Calculated properties

At the r²SCAN level, ScGa2 (space group Imma) shows a mass density of 5.77 g/cm3, a decomposition energy ΔEd (compound minus competing phases) of -17 meV/atom, a cohesive energy of 3.86 eV per atom and a DOS at the Fermi level of 0.51 per eV per atom.